compound & space group & system & functional & remark & result \\
\hline
GaScO$_{3}$ & R3m & - & PBEsol & - & wavenumber of the lowest-lying optical phonon at the Brillouin zone centre (negative if imaginary) 100.5 cm^-1; mean electronic dielectric constant ε$_{∞}$ 4.832; mean long-wavelength refractive index 2.198; n$_{e}$ − n$_{o}$ -0.099 \\
Fe2Ni3Cu & P4/mmm & +1.5% biaxial strain in the (110) plane & r²SCAN & - & net magnetic moment μ 1.23 μB/atom \\
LaMnSiN & P4/nmm & under uniaxial strain of -1.2% in the [001] direction & HSE06 & - & calculated band gap E$_{g}$ 0.00 eV \\
BaAg2PbSSe3 & Cm & - & MACE-MPA-0 (machine-learned potential) & without LO-TO splitting & maximum zone-center phonon frequency (no LO-TO splitting) 219 cm^-1 \\